[r²SCAN+rVV10] KYCdCl₆ (P-31c, no. 163): computed smallest direct gap = 4.94 eV
[hybrid DFT (HSE06)] LiSrSeCl (R-3m, no. 166): computed smallest direct gap = 4.54 eV, bandgap calculated with spin–orbit coupling (SOC) = 4.28 eV, computed minimum direct band gap with spin-orbit coupling = 4.41 eV
[hybrid DFT (HSE06)] CsNaSbCl₆ (P312, no. 149): computed smallest direct gap = 1.01 eV, bandgap calculated with spin–orbit coupling (SOC) = 0.96 eV
[hybrid DFT (HSE06)] Au2ZrTe3 (C2/m): computed smallest direct gap = 0.73 eV, bandgap calculated with spin–orbit coupling (SOC) = 0.60 eV, computed minimum direct band gap with spin-orbit coupling = 0.73 eV
[hybrid DFT (HSE06)] Tb₂Hf₂O₅S₂ (I4/mmm, no. 139) (remark: 4f levels left out): computed smallest direct gap = 3.50 eV, bandgap calculated with spin–orbit coupling (SOC) = 3.42 eV, computed minimum direct band gap with spin-orbit coupling = 3.42 eV
[hybrid DFT (HSE06)] CuGa5Se8 (P-42m): computed smallest direct gap = 1.57 eV, bandgap calculated with spin–orbit coupling (SOC) = 1.46 eV
[DFT (r2SCAN)] RaSiH₆ (R-3m, no. 166): computed smallest direct gap = 3.31 eV, bandgap calculated with spin–orbit coupling (SOC) = 2.28 eV
[GW (G0W0@r²SCAN)] As₂Se₂S (C2/m, no. 12): computed smallest direct gap = 1.28 eV, quasiparticle residue at the top of the valence band = 0.75, Z_CBM = 0.77, bandgap calculated with spin–orbit coupling (SOC) = 1.11 eV, computed minimum direct band gap with spin-orbit coupling = 1.25 eV; vs experiment: As2Se2S (amorphous): optical gap = 1.94 eV
[hybrid DFT (HSE06)] PtTe₂F (C2/m, no. 12): computed smallest direct gap = 0.63 eV, bandgap calculated with spin–orbit coupling (SOC) = 0.39 eV, computed minimum direct band gap with spin-orbit coupling = 0.54 eV
[hybrid DFT (HSE06)] Ba₇Ru₄O₁₅Br₂ (R-3m, no. 166): computed smallest direct gap = 0.93 eV
[GW (G0W0@r²SCAN)] AgPt₂S₄ (P2/m, no. 10): computed smallest direct gap = 1.45 eV, quasiparticle residue at the top of the valence band = 0.74, Z_CBM = 0.76, bandgap calculated with spin–orbit coupling (SOC) = 0.99 eV, computed minimum direct band gap with spin-orbit coupling = 1.46 eV
[hybrid DFT (HSE06)] ScSe₂ (C2/m, no. 12): computed smallest direct gap = 2.03 eV, bandgap calculated with spin–orbit coupling (SOC) = 1.91 eV
[hybrid DFT (HSE06)] LiCe₅S₈ (I-4, no. 82): computed smallest direct gap = 2.77 eV
[hybrid DFT (HSE06)] Fr₂U₃S₆ (C2/m, no. 12): computed smallest direct gap = 0.47 eV
[hybrid DFT (HSE06)] C7H2BrCl2N (P21/c): computed smallest direct gap = 4.24 eV, bandgap calculated with spin–orbit coupling (SOC) = 4.23 eV
[DFT (r2SCAN)] KTaS₅ (P2₁/c, no. 14): computed smallest direct gap = 1.89 eV, bandgap calculated with spin–orbit coupling (SOC) = 1.78 eV